Calculated properties

- transgranular (lattice) diffusion of H in fcc Ir: DFT (PBEsol) (remark: the same calculation in r2SCAN missed its lab check) substitutional hydrogen energy relative to the most stable hydrogen state there 0.99 eV, energy penalty for interstitial occupancy by H relative to its most stable state there 0.00 eV
- hydroxylated m-HfO₂(1̄11) with terminal and bridging OH coverages of 2.3 and 2.3 nm⁻², surface O atom (bonded to Hf, and to Si of the adsorbate; accepting an H bond from O; 0.1 Å above the adsorbate-free surface's top heavy atom) beside reacted SiMe2Cl2 (split into C2H6ClSi (on Hf and O) and Cl (on Hf)), coverage 0.76 per nm²: PBEsol ΔSCF on r²SCAN+rVV10 geometries (remark: its lab check passed, but had no case like this; other products may be lower) binding energy E_b of the oxygen 1s level with respect to the vacuum level of the surface without adsorbates (calibrated to one measured line) 535.89 eV, O 1s chemical shift referenced to the substrate's own O 1s line 0.54 eV
- Ni₂Al₃ (P3̄m1), In-on-Ni substitution, rich limits set by the pure elements or spontaneous vacancies, ignoring other compounds: optB86b-vdW on r²SCAN geometries (remark: not checked against measurements) heat of solution of bulk indium at the Ni-rich limit 2.92 eV, heat of solution of bulk indium at the Al-rich limit 1.38 eV
- diamond-cubic Ge (Fd-3m), Se on Ge's site, in its lowest form at each charge: DFT (r2SCAN) triply degenerate eigenvalue of the elastic dipole tensor (q = +2, E_F = E_v, > 0 for dilatation of the crystal) 4.7 eV
- dinickel silicide (Pnma), Nb dissolved, rich limits set by the pure elements or spontaneous vacancies, ignoring other compounds: DFT (r2SCAN) (remark: not checked against measurements; the whole cell distorts, so it may depend on the cell's size; this route is in doubt) equilibrium interstitial diffusion activation energy Q in the Ni-rich limit, measured from its lowest-energy site 5.11 eV, equilibrium interstitial diffusion activation energy Q in the Si-rich limit, measured from its lowest-energy site 5.18 eV
- m-zirconia, Sc-on-Zr substitution adjacent to a Ta-on-Zr substitution, charge +1, spin 1/2, about C1 symmetry, nucleus: Ta with 7 O at 1.94 to 2.22 Å, part of the defect, 4.83 Å from the atom with the most spin: r²SCAN on HSE06 geometries (remark: transition-metal guests' couplings missed their lab check; the isotropic part lacks core polarization; in a test radical the isotropic part was over 25% off the all-electron value) A_dip(¹⁸¹Ta) (A∥ = A_iso + 2A_dip) 0.04 MHz
- a free-standing (011) film of 8 cation layers cut from monoclinic (P21/c) Hf0.5Zr0.5O2, Hf and Zr in alternate planes, with 1 NH3 taken up on each face per 38 Å² cell: one-shot HSE06 on r²SCAN+rVV10 orbitals and geometries (remark: not checked against measurements; sensitive to the arrangement of H; the k-mesh can miss a band edge) IE (higher-E_vac face) 6.68 eV, IE (lower-E_vac face) 6.65 eV, electron affinity of the surface with the higher vacuum level 1.32 eV, electron affinity χ at the face with the lower vacuum level 1.29 eV, calculated E_g (counting any surface states) 5.36 eV
- a-Si:H (10% H, H₁₂Si₁₀₈ cell), reaction Si-H + HBr → Si-Br + H2 of one molecule with one Si-H bond, at one 1.49 Å bond picked for a low transition state, with the attacked Si bonded to H at 1.49, Si at 2.32, Si at 2.32 and Si at 2.35 Å, and the leaving H to 1 Si, with the molecule beside it, before it reacts: r²SCAN+rVV10 (remark: a learned potential made the glass) partial charge of the attacked silicon from Bader analysis 0.62 e, Bader charge of the leaving hydrogen -0.64 e, Bader charge on the Br atom of the molecule -0.27 e, QTAIM charge of the transferred H atom 0.19 e
- Nb (Im-3m), free-standing 0.7 nm thick (110) film, 3 atomic layers, with 6.4 N atoms/nm² adsorbed in an ordered layer on the top face: RPBE on rescaled r²SCAN geometries DOS(E_F) normalised by the number of atoms in the conductor 1.15 states/(eV atom)
- indium zinc oxide (amorphous, 5 In per 1 Zn), O atom (bonded to 3 In and 1 Zn; 2.52 Å from the defect) at an O vacancy (charge 0; the missing O was bonded to 3 In; nearest metals In at 1.8 Å, In at 1.9 Å, In at 2.2 Å, Zn at 3.4 Å and Zn at 3.5 Å): HSE06 on r²SCAN geometries (remark: such values missed their lab check; a learned potential made the glass; it may ionize in a larger cell; includes a lasting rearrangement of the glass) ¹⁷O NMR quadrupolar coupling parameter C_Q -2.42 MHz
- amorphous InGaZnO_x (In/Ga/Zn molar ratio 1/4/1), Ga atom (bonded to 4 O and 1 H; to 5 O without the defect; 1.79 Å from the defect) at an O vacancy holding two H (charge 0; as two H on metals; the missing O was bonded to 3 Ga and 1 Zn; nearest metals Ga at 1.7 Å, Ga at 2.0 Å, Ga at 2.4 Å, Zn at 2.7 Å and Ga at 3.5 Å): DFT (r2SCAN) (remark: such values missed their lab check; a learned potential made the glass) C_Q(⁷¹Ga) 12.7 MHz, EFG asymmetry parameter η 0.28
- water-induced Si–Cl bond scission in the Si(SiH₃)₃–Cl cluster model of post-halogen-etch Si in aqueous media, 4 further explicit waters, in pure water, associative path: ωB97M-V/C-PCM//B3LYP-D4 (remark: this method missed its lab check) Gibbs free energy of the reactant complex relative to the separated reactants at 25 °C 27.5 kJ mol⁻¹, ΔG‡(TS1) vs. separated reactants (Si–O formation, 25 °C) 35.0 kJ mol⁻¹, Gibbs energy of the addition intermediate at 25 °C measured from the isolated reactants 22.7 kJ mol⁻¹, relative Gibbs energy of TS2 (Si-Cl cleavage and H transfer, 25 °C, separated reactants = 0) 26.7 kJ mol⁻¹, ΔG(separated reactants → product complex) at 25 °C 16.3 kJ mol⁻¹
- Ta-doped α-Ga₂O₃ (R-3c) with 6.25% of the Ga sites substituted (2.6×10²¹ cm⁻³), periodic array of neutral dopants, at the undoped r2SCAN lattice, no spin-orbit coupling: HSE06 on r²SCAN geometries (remark: not checked against measurements; dopant states pin the Fermi level, so the carrier count is an estimate) doped-to-undoped conduction band velocity ratio at the filling level for one electron per dopant, corrected for supercell band folding 0.89, Bloch spectral weight of the unfolded CB where E_F would lie if each dopant donated one electron 85 %, fraction of conduction-band weight on tantalum at the level one electron per dopant would fill to 7.9 %, contribution of the replaced host atom to the conduction band before doping, at the Fermi level for one electron per dopant 3.2 %
- protonolysis reaction IrCl(CO)₃ + (CH₃)₂NNH₂ → Ir(CH₃N(CH₃)NH)(CO)₃ + HCl in the gas phase: collision-limit rate theory on PBE0-D3(BJ)//ωB97X-D3(BJ) (remark: the same calculation in ωB97M-V missed its lab check on rates; no saddle was found, and the real rate may be far lower) log10 of an upper limit on the rate constant (cm³ molecule⁻¹ s⁻¹) at 100 °C in the high-pressure limit -21.0, log10 of an upper limit on the rate constant (cm³ molecule⁻¹ s⁻¹) at 200 °C in the high-pressure limit -18.9, log10 of an upper limit on the rate constant (cm³ molecule⁻¹ s⁻¹) at 300 °C in the high-pressure limit -17.5, log10 of an upper limit on the rate constant (cm³ molecule⁻¹ s⁻¹) at 400 °C in the high-pressure limit -16.5
- NH₂- and H-passivated Si(100)-2×1 (one of each per dimer, NH₂ lining one side of the row and H the other), Cl atom (bonded to 3 F, and to N of the surface) of intact adsorbed ClF3, coverage 0.85 per nm²: r²SCAN+rVV10 (remark: at best metastable, as a reacted form is lower) d_min(Cl–F) 1.79 Å, longest Cl–F bond length 1.83 Å, chlorine–nitrogen bond distance to the surface 2.05 Å, height h above the top non-H atom of the adsorbate-free slab 0.8 Å
- reactant complex of the gas-phase abstraction Ru(Me-amd)2(CO)2 + OH → Ru(CH3NC(CH3)NCH2)(Me-amd)(CO)2 + H2O, doublet; Me-amd: N,N'-dimethylacetamidinate: r²SCAN-D4//ωB97X-D3(BJ) (remark: not checked against measurements) ΔH_298 with respect to the isolated reactants -52.1 kJ mol⁻¹
- the reaction H2O2* → OOH* + H* on Rh(111) precovered with 3.0 PF3 per nm², 1.01 nm² cell: harmonic transition-state theory on r²SCAN+rVV10//rev-vdW-DF2 (remark: the same calculation in rev-vdW-DF2 missed its lab check on clean surfaces' barriers; an adsorbed state may be short-lived; only an estimate, as no saddle converged; the slab's lower magnetic state isn't used; further bonds break past the saddle) base-10 logarithm of the per-site reverse rate constant in s⁻¹ at 300 °C and unit coverages 6.3
- iodine loss from adsorbed MoO₂I (MoO₂I* → MoO₂* + I*) on the Mo/Si-terminated (110) slab of tetragonal MoSi₂: harmonic transition-state theory on optB88-vdW//rev-vdW-DF2 (remark: the same calculation in rev-vdW-DF2 missed its lab check on barriers; the saddle has no imaginary mode on a rigid slab) log10 of the forward rate coefficient in s⁻¹ at 200 °C 7.2, log10 of the forward rate coefficient in s⁻¹ at 300 °C 8.1, log10 of the forward rate coefficient in s⁻¹ at 400 °C 8.8, base-10 logarithm of the per-site reverse rate constant in s⁻¹ at 300 °C and unit coverages 9.2
- decomposition of surface-bound RuF₅ to surface-bound RuF₄ and F on Ru(0001) with 11.8 coadsorbed H atoms per nm², 1.02 nm² cell: RPBE//rev-vdW-DF2 activation energy from the adsorbed reactant 0.30 eV, E_TS relative to the gas-phase reactant -0.98 eV, coverage-induced shift of the transition-state energy from its clean-surface value, both relative to the gas phase 1.58 eV
- solid Fe(C5H7O3)3 (C5H7O3 has SMILES COC(=O)C=C(C)[O-]), molecular crystal, space group P-1, 2 formula units per primitive cell, hypothetical packing copied from the Al analogue: r²SCAN-D4//rev-vdW-DF2 (remark: the same calculation in rev-vdW-DF2 missed its lab check on differences between like compounds) sublimation energy excluding zero-point and thermal contributions 133.0 kJ mol⁻¹, ΔH_sub(298 K) 128.4 kJ mol⁻¹, D4 dispersion correction to the static sublimation energy 76.0 kJ mol⁻¹
- the reaction NbBr5* → NbBr4* + Br* on Si-terminated NbSi2(10-12) precovered with 5.2 I per nm², 1.53 nm² cell: RPBE//rev-vdW-DF2 (remark: the saddle has no imaginary mode on a rigid slab; the surface itself rearranges; the layer rearranges into a higher form than its reference, and a lower one may exist; it binds differently on the clean surface) coverage-induced shift of the transition-state energy from its clean-surface value, both relative to the gas phase 4.14 eV
- Si-terminated (021) surface of C49-TiSi₂ containing one H-on-Ti point defect at a depth of 4.5 Å, axes a < c < b, H sits at the side of the vacancy, whose formation is included: r²SCAN+rVV10 on rescaled rev-vdW-DF2 geometries (remark: the same calculation in rev-vdW-DF2 missed its lab check on pure metals; the real surface would probably be partly covered by its own adatoms) ΔE_sub for H replacing Ti, gas-phase ½ H₂ and solid Ti references 3.95 eV
- β-gallium oxide, Sn-on-Ga substitution adjacent to a Ga-site vacancy, charge 0, spin 1, on the Ga site with 4 O at a mean 1.84 Å and the Ga site with 4 O at a mean 1.84 Å, about C2h symmetry, nucleus: Ga with 6 O at 1.92 to 2.08 Å, 1.98 Å from the atom with the most spin, mean of 4 alike: PBEsol on HSE06 geometries (remark: the isotropic part lacks core polarization) ⁶⁹Ga isotropic hyperfine coupling -46.8 MHz, axial hyperfine coupling constant b of ⁶⁹Ga (with A∥ = a + 2b) -0.17 MHz
- IGZO (P2/m), Li-on-Zn substitution adjacent to a N-on-O substitution, with its cations ordered, on the O site with 2 Ga + 2 Zn neighbours at a mean 2.03 Å, net spin 2 μB at charge +2 and 1 μB at charge +1, in a metastable form at charge +2: HISS (remark: one charge is never the lowest (negative U); such values missed their lab check) E_rel (q = +2, from the q = +1 geometry) 1.57 eV, Huang–Rhys factor S for relaxation in charge state +2 from the geometry of charge state +1 62, accepting-mode phonon energy ħΩ for charge state +2, along the +2/+1 configuration coordinate 22 meV, E_rel (q = +1, from the q = +2 geometry) 1.70 eV, Huang–Rhys factor S for relaxation in charge state +1 from the geometry of charge state +2 52, accepting-mode phonon energy ħΩ for charge state +1, along the +2/+1 configuration coordinate 30 meV